First-principles data

Q: What does HSE06 give for Pb3Hf2O7 [Fmm2]?
A: The theoretical electronic band gap is 3.56 eV.